Within G0W0@ωB97X-D3(BJ)//ωB97X-D3(BJ), gaseous MoMeF4 (name: tetrafluoro(methyl)molybdenum) (remark: not checked against measurements) is found to have an ionisation energy of occupied level 1, counted from the highest, degenerate levels grouped of 9.8 eV, an ionisation energy of occupied level 2, counted from the highest, degenerate levels grouped of 12.4 eV, an ionisation energy of occupied level 3, counted from the highest, degenerate levels grouped of 14.3 eV, an ionisation energy of occupied level 4, counted from the highest, degenerate levels grouped of 14.4 eV, an ionisation energy of occupied level 5, counted from the highest, degenerate levels grouped of 14.4 eV and an ionisation energy of occupied level 6, counted from the highest, degenerate levels grouped of 14.7 eV.
Within G0W0@ωB97X-D3(BJ)//ωB97X-D3(BJ), gaseous SiF3(Me-amd) (name: (N,N'-dimethylacetamidinato)trifluorosilane) is found to have an ionisation energy of occupied level 1, counted from the highest, degenerate levels grouped of 9.2 eV, an ionisation energy of occupied level 2, counted from the highest, degenerate levels grouped of 11.6 eV, an ionisation energy of occupied level 3, counted from the highest, degenerate levels grouped of 12.8 eV, an ionisation energy of occupied level 4, counted from the highest, degenerate levels grouped of 12.8 eV, an ionisation energy of occupied level 5, counted from the highest, degenerate levels grouped of 13.8 eV and an ionisation energy of occupied level 6, counted from the highest, degenerate levels grouped of 14.0 eV.